Calculated properties

AgZrSe2 [P-3m1, #164] by optB88-vdW -> c13 56.89 GPa, c33 99.85 GPa, c44 17.69 GPa, Voigt-Reuss-Hill Poisson ratio ν_VRH 0.361, longitudinal acoustic velocity (polycrystalline average) 3.895 km/s, transverse elastic wave velocity in the polycrystal 1.816 km/s
ordered BaGa0.5Al0.5 [R3m, #160] by DFT-PBEsol -> c13 3.41 GPa, c33 27.86 GPa, c44 2.77 GPa, unscreened plasma energy averaged over polarisation directions 1.640 eV, unscreened plasma frequency along c 1.697 eV, mean ρ_0 × λ over crystal directions 59.79 10⁻¹⁶ Ω m²
Au4Ni3 [I4/mmm, #139] by DFT-PBEsol -> c13 181.3 GPa, c33 193.6 GPa, c44 72.31 GPa, highest spin magnetic moment among all atomic sites 0.476 μ_B, Voigt-Reuss-Hill Poisson ratio ν_VRH 0.406, longitudinal acoustic velocity (polycrystalline average) 3.853 km/s
SnHfO3 [R3m] by DFT-r2SCAN -> c13 82.26 GPa, c33 167.2 GPa, c44 52.25 GPa, Voigt-Reuss-Hill Poisson ratio ν_VRH 0.309, longitudinal acoustic velocity (polycrystalline average) 5.171 km/s, transverse elastic wave velocity in the polycrystal 2.719 km/s
Nb2ReZn [P4/mmm, #123] by DFT-PBEsol -> c13 183.2 GPa, c33 210.7 GPa, c44 101.7 GPa, Voigt-Reuss-Hill Poisson ratio ν_VRH 0.345, longitudinal acoustic velocity (polycrystalline average) 5.118 km/s, transverse elastic wave velocity in the polycrystal 2.487 km/s
Zr2TiCu [P4/mmm, #123] by DFT-r2SCAN -> c13 96.27 GPa, c33 151.4 GPa, c44 63.36 GPa, Voigt-Reuss-Hill Poisson ratio ν_VRH 0.317, longitudinal acoustic velocity (polycrystalline average) 5.204 km/s, transverse elastic wave velocity in the polycrystal 2.697 km/s
La2ZnPdO6 [R-3, #148] by DFT-PBEsol -> c13 117.9 GPa, c33 236.2 GPa, c44 45.11 GPa, Voigt-Reuss-Hill Poisson ratio ν_VRH 0.362, longitudinal acoustic velocity (polycrystalline average) 5.599 km/s, transverse elastic wave velocity in the polycrystal 2.603 km/s
Hf2N [R-3m] by DFT-PBEsol -> c13 107.0 GPa, c33 322.3 GPa, c44 18.78 GPa, Voigt-Reuss-Hill Poisson ratio ν_VRH 0.392, longitudinal acoustic velocity (polycrystalline average) 4.182 km/s, transverse elastic wave velocity in the polycrystal 1.760 km/s
Sc2HfCu [P4/mmm] by DFT-PBEsol -> c13 66.70 GPa, c33 119.5 GPa, c44 57.69 GPa, Voigt-Reuss-Hill Poisson ratio ν_VRH 0.283, longitudinal acoustic velocity (polycrystalline average) 4.513 km/s, transverse elastic wave velocity in the polycrystal 2.481 km/s
TiPtRu2 [P4/mmm] by DFT-HSE06 -> c13 224.4 GPa, c33 398.5 GPa, c44 210.6 GPa, Voigt-Reuss-Hill Poisson ratio ν_VRH 0.273, longitudinal acoustic velocity (polycrystalline average) 6.071 km/s, transverse elastic wave velocity in the polycrystal 3.393 km/s
RuNiCu [P3m1, #156] by DFT-PBEsol -> c13 135.7 GPa, c33 395.9 GPa, c44 88.92 GPa, Voigt-Reuss-Hill Poisson ratio ν_VRH 0.317, longitudinal acoustic velocity (polycrystalline average) 5.934 km/s, transverse elastic wave velocity in the polycrystal 3.070 km/s
SmLa2O4Br [P4/mmm, #123] by DFT-PBEsol -> c13 23.35 GPa, c33 70.96 GPa, c44 6.34 GPa, highest spin magnetic moment among all atomic sites 4.983 μ_B, Voigt-Reuss-Hill Poisson ratio ν_VRH 0.325